Computed values

Q: What does rev-vdW-DF2//r2SCAN+rVV10 give for TaCl5 adsorbed on methylated amorphous SiO2 (a model of SiOCH), with 2.8 Si-CH3 and 1.4 OH per nm² (1.45 nm² cell) (remark: not checked against measurements; one patch of a glass that a learned potential made; the slab may have a lower form)?
A: The molecular ΔE_ads (negative for binding) is -0.80 eV.

Task: estimate the RPBE//r2SCAN+rVV10 result for pyridine adsorbed on bare TiN(100) (1.16 nm² cell) (remark: not checked against measurements).
Answer: molecular ΔE_ads (negative for binding) 0.49 eV